With DFT-r2SCAN, we obtain for Rh on C's site in C (Fd-3m) (charge +1) a Rh off-site displacement Δr of 0.00 angstrom.